crystal	symmetry	system	theory	remark	result
ScRuSi	P-62m	r2SCAN structure	HSE06 hybrid DFT	-	areal ballistic conductance for transport normal to the (0001) plane 0.377 ×10¹⁵ S/m²; areal ballistic conductance for transport normal to the (10-10) plane 0.0572 ×10¹⁵ S/m²; areal ballistic conductance for transport normal to the (11-20) plane 0.0565 ×10¹⁵ S/m²; areal ballistic conductance for transport normal to the (10-11) plane 0.328 ×10¹⁵ S/m²
fragmentation of a free PdI molecule into Pd⁺ + I⁻ by inelastic electron scattering	-	-	B2GP-PLYP-D3(BJ)//ωB97X-D3(BJ)	not checked against measurements	reaction threshold energy from thermochemistry at 0 K 7.39 eV
dissociation of adsorbed RuCl2(CO) into adsorbed RuCl2 and CO on the Al-terminated RuAl(100) surface	-	-	harmonic transition-state theory on r²SCAN+rVV10//rev-vdW-DF2	the same calculation in rev-vdW-DF2 missed its lab check on barriers; the saddle has no imaginary mode on a rigid slab	log₁₀ of the forward rate constant k_f (s⁻¹) at 200 °C -9.9; log₁₀ of the forward rate constant k_f (s⁻¹) at 300 °C -5.8; log₁₀ of the forward rate constant k_f (s⁻¹) at 400 °C -2.8; log10 of the reverse reaction rate per site in s⁻¹ at unit coverages and 300 °C 7.7
phosphosilicate glass with one P to eight Si (modelled as Si32P4O74)	-	reaction Si-O + H2 → Si-H + H-O of one molecule with one Si-O bond, at one 1.62 Å bond picked as typical, with the attacked Si bonded to 4 O, and the leaving O to 2 Si at an angle of 148° to the bond	r²SCAN on r²SCAN+rVV10 geometries	barely checked against measurements; the glass is a bond-switching model; probably about 0.2 eV too low, to judge by coupled cluster on molecules	TS energy (relative to the isolated molecule and bare glass) 2.84 eV; transition-state energy above the molecule's lowest state beside the bond 2.68 eV
C (interstitial) at the MoSi2(110)∥SiC(111) coincidence interface (tetragonal MoSi2, Si-terminated 3C-SiC)	-	one solute atom per 0.71 nm², matched at 4:9 surface cells, rotated by 0.1°, SiC strained by -2% and -2.3%	r2SCAN meta-GGA	this method missed its lab check; an idealized interface, with no sites tried inside the SiC; includes a transfer of charge that parted faces wouldn't have	ΔW_sep per solute atom (Rice-Wang), solute on the SiC fracture surface, negative for embrittlement 0.45 eV; solute effect on work of separation, ΔW_sep per unit area, solute on the SiC cleavage surface 0.10 J/m^2
SiH3(ads) on Mo5Si3(110) with Si termination	-	-	RPBE//rev-vdW-DF2	the same calculation in rev-vdW-DF2 missed its lab check	formation energy w.r.t. SiH4(g) + H2(g) -0.81 eV
IrAl	#221	unsupported Ø 0.57 nm nanowire with [110] axial orientation, made, 8 atoms per repeat, as Al4Ir4	PBEsol on rescaled r²SCAN geometries	not checked against measurements	formation energy per atom relative to the parent bulk crystal at 0 K 1.725 eV per atom; (E − E_bulk)/A at 0 K (A the nominal surface area) 2.93 J/m^2
Br in place of one Mo atom 0.7 Å below the stepped Mo(321) surface	-	Br relaxes off the site	BEEF-vdW on rescaled rev-vdW-DF2 geometries	the same calculation in rev-vdW-DF2 missed its lab check on pure metals	Br-for-Mo substitutional energy with μ(Br) = E(HBr, gas) − ½E(H2, gas) and μ(Mo) = E(solid Mo) per atom -0.94 eV; segregation energy ΔE_seg referenced to a like site 4.0 Å beneath the surface (negative values favour this site) -4.83 eV
surface decomposition of CH2CHCH2* to CH2CHCH* + H* on the Si termination of CoSi2(111)	-	-	harmonic transition-state theory on optB88-vdW//rev-vdW-DF2	the same calculation in rev-vdW-DF2 missed its lab check on barriers; the barrier may be too low, as DFT didn't follow the whole path	log₁₀ of the forward rate constant k_f (s⁻¹) at 200 °C 6.3; log₁₀ of the forward rate constant k_f (s⁻¹) at 300 °C 7.7; log₁₀ of the forward rate constant k_f (s⁻¹) at 400 °C 8.6; log10 of the reverse reaction rate per site in s⁻¹ at unit coverages and 300 °C 6.6
bare monoclinic HfO2(-111)	-	reaction ZrCl4 → ZrCl3* + Cl* (dissociative adsorption), 1.31 nm² cell	transition-state theory on HSE06-D3(BJ)//r²SCAN+rVV10	r2SCAN+rVV10 missed its lab check on barriers	log10 of the rate coefficient in s⁻¹ for crossing the barrier out of the adsorbed state at 100 °C 6.4; log10 of the rate coefficient in s⁻¹ for crossing the barrier out of the adsorbed state at 200 °C 7.8; log10 of the rate coefficient in s⁻¹ for crossing the barrier out of the adsorbed state at 300 °C 8.6; log10 of the rate coefficient in s⁻¹ for crossing the barrier out of the adsorbed state at 400 °C 9.3
bare Si(001) slab with the (2×1) reconstruction	-	band of the Si-H stretch of SiH bonded to three Si (one mode per cell) at the reacting site after the step SbH3(g) → SbH2* + H* (at the two atoms of one dimer (bare Si and bare Si)), 2.4 nm² cell	GGA-PBEsol	the product may have lower forms	d_avg of the bonds involved in the stretching mode 1.505 Å
aqueous-phase Ge-O bond scission by HF in the SiGe oxide model cluster Ge(OH)2F-OSiH3	-	3 further explicit waters, etchant at 1 mol/L, associative path	ωB97M-V/C-PCM//B3LYP-D4	this method missed its lab check; the change with temperature is unreliable	log10 of the pseudo-first-order Eyring rate constant per bond in s⁻¹ at 80 °C and 1 mol/L etchant 6.3
pristine TiN(100)	-	reaction [C5H7O2]* + Hf(NMe2)4 → NMe2* + [C5H7O2]Hf(NMe2)3* (Hf(NMe2)4 = tetrakis(dimethylamido)hafnium) at a full inhibitor layer of acetylacetone (enol) (bound by Hacac → C5H7O2* + ½ H2; 3.4 per nm²), less one molecule per cell,, 1.78 nm² cell	r²SCAN+rVV10	not checked against measurements; other bonds change too	reaction energy to the adsorbed products, relative to the separated reactants -0.47 eV
bare Ru(0001) surface	-	Cl atom (bonded to Ta) of intact adsorbed TaCl5, coverage 0.99 per nm²	RPBE ΔSCF on r²SCAN+rVV10 geometries	not checked against measurements; a charge-transfer final state, so the main line may lie higher	Cl 2p3/2 XPS chemical shift from Cl in the 2.27 Å Cl–Ta bond of gas-phase TaCl5 (work function of the adsorbate-free surface added) -3.44 eV
gaseous Sc(SiH3)3	-	name: tris(silyl)scandium	ωB97M-V without VV10//ωB97X-D3(BJ)	-	μ_tot 0.07 D
4H-silicon carbide	#186	Fe interstitial, 4H polytype, charge +1, spin 3/2, about C3v symmetry, nucleus: C with 4 Si at 1.86 to 2.01 Å and 1 Fe at 2.09 Å, 2.09 Å from the atom with the most spin, mean of 3 alike	HSE06 hybrid DFT	-	smallest-magnitude principal value of the ¹³C hyperfine tensor 2.03 MHz; principal ¹³C hyperfine coupling constant of intermediate magnitude 4.50 MHz; ¹³C hyperfine principal value A_zz (largest in magnitude) 7.48 MHz; core spin-polarisation contribution to the ¹³C Fermi contact term -0.96 MHz
amorphous InGaZnO4 quenched at 3 K/ps	-	Zn atom (bonded to 4 O; 2.81 Å from the defect) at interstitial H (charge -1; as a hydroxyl; nearest metals Ga at 2.4 Å, Zn at 2.5 Å, Ga at 2.5 Å, Zn at 2.7 Å and Zn at 2.8 Å)	r2SCAN meta-GGA	such values missed their lab check; a learned potential made the glass; it may ionize in a larger cell; metals trap two of the electrons, and in HSE06 such forms are almost never as stable as charge +1; includes a lasting rearrangement of the glass	C_Q(⁶⁷Zn) -20.3 MHz; asymmetry parameter η of the electric field gradient tensor 0.62
sublimation Ag2(thd)2(PEt3)2(s) → Ag2(thd)2(PEt3)2(g)	-	molecular crystal, space group P-1, 2 formula units per primitive cell	r²SCAN+rVV10//rev-vdW-DF2	the same calculation in rev-vdW-DF2 missed its lab check on differences between like compounds	electronic sublimation energy (no vibrational corrections) 204.3 kJ/mol; subl. enthalpy (298 K, ΔE_static − 2RT approximation) 199.3 kJ/mol
the gas-phase protolysis WH2Cp2 + CH3OH → WH2(CH3O)Cp + CpH	-	-	transition-state theory with Eckart tunneling on r²SCAN-D4//ωB97X-D3(BJ)	the same calculation in ωB97M-V missed its lab check on rates; part of the path wasn't followed, so the barrier may be higher	log10 k at 100 °C (high-pressure limit, k in cm³ molecule⁻¹ s⁻¹) -31.0; log10 k at 200 °C (high-pressure limit, k in cm³ molecule⁻¹ s⁻¹) -27.5; log10 k at 300 °C (high-pressure limit, k in cm³ molecule⁻¹ s⁻¹) -25.2; log10 k at 400 °C (high-pressure limit, k in cm³ molecule⁻¹ s⁻¹) -23.6
amorphous In-Ga-Zn oxide (In:Ga:Zn = 2:1:1)	-	nearest metal to an H on metal at an O vacancy holding two H (charge 0)	HSE06 on r²SCAN geometries	such values missed their lab check; a learned potential made the glass; some sites include a lasting rearrangement of the glass	arithmetic mean of the unsigned ⁷¹Ga quadrupole couplings C_Q (eQV_zz/h) at 4 such gallium sites 24.6 MHz; lowest gallium-71 quadrupolar coupling magnitude C_Q across 4 sites where the atom is gallium 21.3 MHz; maximum absolute ⁷¹Ga quadrupolar coupling constant C_Q among 4 sites where that atom is Ga 32.8 MHz; 1σ site-to-site scatter of the unsigned ⁷¹Ga quadrupole coupling C_Q (e²qQ/h) for 4 sites where the atom in question is Ga 5.5 MHz
non-crystalline In-Zn oxide of metal composition In:Zn = 2:1	-	O atom (neighbours Zn at 1.94 Å (which has 4 O), In at 2.14 Å (6 O), In at 2.23 Å (6 O), In at 2.38 Å (4 O); 2.79 Å from the defect) at an O vacancy (charge +1; the missing O was bonded to 3 In; nearest metals In at 1.8 Å, In at 2.3 Å, In at 3.4 Å, In at 3.6 Å and In at 3.7 Å)	LAK on r²SCAN geometries	a learned potential made the glass; it may ionize in a larger cell; this form is never the stable one in HSE06	s-orbital spin population in the atom's PAW sphere 0.007 electrons; n_p↑ − n_p↓ within the atomic PAW sphere 0.051 electrons
polar o-ZrO2 with 12.5% of the cations replaced by Ti	-	(001) film at -2% biaxial strain, one quasi-random Zr28Ti4O64 cell	HSE06 on r²SCAN+rVV10 geometries	not checked against measurements	calculated band gap E_g (counting any defect levels) 4.63 eV
XeF2 adsorbed on monolayer MoS2 (freestanding)	-	coverage 0.72 per nm², intact	r²SCAN+rVV10	-	min. nonbonded d(Xe···S), Xe in adsorbate, S in surface 3.77 Å; largest change in Xe–F bond distance upon adsorption 0.008 Å
HfO2, tetragonal, S.G. P42/nmc, cation sites 6.25% La and 6.25% Nb	-	clamped to the polar phase's (001) plane at -2% biaxial strain, in its own lowest orientation, one quasi-random Hf28La2Nb2O64 cell	r2SCAN meta-GGA	not checked against measurements; the tetragonal cell is distorted, and is tetragonal only on average	mean high-frequency relative permittivity 4.72
loss of O⁻ from NbO(NH2) on gas-phase electron attachment to leave neutral Nb(NH2)	-	-	r²SCAN-D4//ωB97X-D3(BJ)	not checked against measurements	reaction threshold energy from thermochemistry at 0 K 5.83 eV
SiCl4 adsorbed on bare tetragonal SrTiO3(001), TiO2-ended	-	coverage 0.83 per nm², intact	r²SCAN+rVV10	the real surface's reconstruction is left out; at best metastable, as a reacted form is lower in r2SCAN+rVV10	shortest Cl-Ti bond length between adsorbate and surface 2.42 Å; shortest Si-O bond length between adsorbate and surface 1.62 Å; largest change in Si–Cl bond distance upon adsorption 0.314 Å
amorphous 5:1:6 indium-gallium-zinc oxide	-	O atom (bonded to 1 In and 2 Zn; 2.78 Å from the defect) at an O vacancy holding one H (charge -1; as H on metal; the missing O was bonded to 2 In and 2 Zn; nearest metals Zn at 1.9 Å, In at 2.1 Å, In at 2.1 Å, Zn at 2.5 Å and In at 3.2 Å)	LAK on r²SCAN geometries	such values missed their lab check; a learned potential made the glass; it may ionize in a larger cell; metals trap two of the electrons, and in HSE06 such forms are almost never as stable as charge +1	¹⁷O NMR quadrupolar coupling parameter C_Q 3.21 MHz
loss of SiH3 from SiH(SiH3)2 to give SiH3SiH in the gas phase	-	-	CCSD(T)//ωB97X-D3(BJ)	not checked against measurements	bond dissociation energy at 0 K 2.54 eV
single Co adatom on a free-standing h-BN monolayer containing a single B vacancy	-	where it lands, in a periodic sheet of 71 atoms	HSE06+rVV10 on r²SCAN+rVV10 geometries	-	highest occupied level relative to vacuum on the atom side -6.26 eV; E_LUMO vs. vacuum level on the side with the atom -2.65 eV
the gas-phase ion-pair formation e⁻ + CuCp(N2) → CuCp⁻ + N2⁺ + e⁻	-	-	B2GP-PLYP-D3(BJ)//ωB97X-D3(BJ)	not checked against measurements; a structure keeps a stray imaginary mode	reaction threshold energy from thermochemistry at 0 K 15.99 eV
the gas-phase dissociative electron attachment e⁻ + nBuSH → CH2CH2SH⁻ (as loosely held pieces) + C2H5	-	parent molecule: 1-butanethiol	PBE0-D3(BJ)//ωB97X-D3(BJ)	not checked against measurements	reaction threshold energy from thermochemistry at 0 K 1.76 eV
α-gallium nitride	-	N-site vacancy paired with Ca incorporated on the Ga sublattice, net spin 0 μB at charge +2 and 1 μB at charge +1	r²SCAN + one-dimensional multiphonon theory with HSE06 coupling	from an extrapolated curve; other routes probably dominate; such values missed their lab check badly, and real capture can be far faster	electron capture cross section by direct multiphonon emission at 300 K for the defect in charge state +2 2.8e-17 cm²